tetragonal C2ZnN2 in I-42d; r²SCAN-L; calculated band gap Eg: 5.61 eV